Simulation summary

* YScCmSbO$_{7}$ (Imma, No. 74): DFT (r2SCAN) electron mass parallel to the c-axis 0.50 m₀, electron effective mass along [100] 0.58 m₀, electron effective mass m$_{e}$* along the b direction 0.60 m₀
* Hf$_{3}$NiPt$_{2}$Al$_{3}$ (P$\bar{6}$2m, No. 189): DFT (r2SCAN) calculated fundamental gap including spin–orbit effects 0.00 eV
* C$_{12}$H$_{12}$CdI$_{2}$N$_{2}$ (C2/c, No. 15): r2SCAN+rVV10 I-site V$_{zz}$ -22.7 ×10²¹ V/m², EFG asymmetry (I) 0.90, I quadrupolar coupling magnitude 378 MHz, highest nuclear quadrupole resonance frequency of iodine 102 MHz
* Ba4Al5 (P63/mmc): DFT (r2SCAN) saturation magnetization 0.034 T, spin polarization of the density of states at the Fermi level -25 %
* BaMn$_{3}$Ti$_{18}$O$_{38}$ (P$\bar{1}$, No. 2): r2SCAN+U 24 component of the elastic stiffness tensor in Voigt notation 1.9 GPa, 25 component of the elastic stiffness tensor in Voigt notation -9.1 GPa, 26 component of the elastic stiffness tensor in Voigt notation -12.1 GPa, 34 component of the elastic stiffness tensor in Voigt notation -10.9 GPa, 35 component of the elastic stiffness tensor in Voigt notation -4.6 GPa, 36 component of the elastic stiffness tensor in Voigt notation -9.7 GPa
* Mg(NO$_{3}$)$_{2}$·2H$_{2}$O (P2$_{1}$/c, No. 14): r2SCAN+rVV10 pressure coefficient of the band gap dE_g/dP -0.3 meV/GPa, calculated volumetric deformation potential of the energy gap 0.01 eV, calculated derivative of the smallest direct gap with respect to ln V 0.01 eV, modulus of hydrostatic compression 26.7 GPa
* TaFe$_{4}$Cu (F$\bar{4}$3m, No. 216): DFT (r2SCAN) real part of the dielectric function at 633 nm 0.20, imaginary relative permittivity (2nk) at 633 nm 27
* TmZn$_{3}$ (Pnma, No. 62): DFT (r2SCAN) volume per atom 17.4 Å^3/atom